Formula, Case, Theory, Remark, Stable charge across the gap of bixbyite In2O3 [e]
tungsten substituted for indium near the interface of amorphous Al2O3 with the (001) face of bixbyite In2O3, at a depth of 0.9 Å from interface 1 in bixbyite In2O3, r2SCAN meta-GGA, one site in one model; shallow levels aren't counted, 3